Task: estimate the r²SCAN molecular dynamics result for the recoil ejection of MgF3 from the surface of fluorinated MgO(111), with 13.1 bridging F per nm² (Mg at z$_{top}$ − 0.96 Å (z$_{top}$ = highest atom), MgF$_{3}$ kicked as one unit along the outward normal with its shared ligands, bonded to the surface via 3 Mg-O and 6 F-Mg, A = 0.91 nm², T = 0 K, 19.11 eV recoil, single trajectory).
Answer: E$_{k}$ of MgF$_{3}$ normal to the surface (t = 74.6 fs) 5.09 eV